First-principles data

compound & system & theory & remark & minimum bond distance r$_{min}$(Si–Si) [Å] & upper end of the Si–Si bond-length range [Å] & Si–Cu bond length to the adsorbate [Å] \\
\hline
Si(100)-(2×1), with one H on each dimer atom & surface Si atom (bonded to 3 Si, and to Cu of the adsorbate; 0.1 Å below the adsorbate-free surface's top heavy atom) beside the adsorbed product of the step Si-H* + Cu(acac)2 → Si-Cu(acac)* + Hacac, coverage 0.85 per nm² & r2SCAN+rVV10 & the product may have lower forms & 2.32 & 2.42 & 2.20 \\